First-principles data

Q: What does ωB97M-V//r²SCAN+rVV10 give for SiCl4 adsorbed on zinc-blende ZnS(110), with one H2S for each top Zn, a third of them split into SH and H (molecular adsorption, coverage 0.82 nm⁻²) (remark: not checked against measurements)?
A: The Ead (negative values indicate attraction to the surface) is -0.47 eV.

Task: estimate the r²SCAN+rVV10 result for CH3 adsorbed on the clean TiN(100) surface (molecular adsorption, coverage 0.86 nm⁻²) (remark: this method missed its lab check).
Answer: Ead (negative values indicate attraction to the surface) -1.87 eV